Simulation summary

hybrid DFT (HSE06) predicts that BaSr2SnC (barium strontium tin carbide) (space group P4/mmm) has a lowest zone-center optical phonon frequency (negative if imaginary) of 67.45 cm^-1.